Computed values

r²SCAN on HSE06 geometries gives a defect pair of indium on the gallium site and a missing gallium atom (InGa–VGa) in alpha-GaN (charge 0, spin 3/2, about Cs symmetry, nucleus: Ga with 4 N at 1.93 to 1.94 Å, 1.94 Å from the atom with the most spin) a quadrupole coupling eQVzz/h of ⁶⁹Ga of 8.47 MHz and a net spin on the atom (in its Voronoi cell) of -0.004 electrons.